Simulation summary

Formula  System  Functional  Remark  Mixing energy relative to isostructural Ga2TeSe and Ga2SSe sheets [meV/atom]
Ga6TeS2Se3  sheet  r2SCAN  doubtful: the cell and its end members may not have kept one structure  -10.61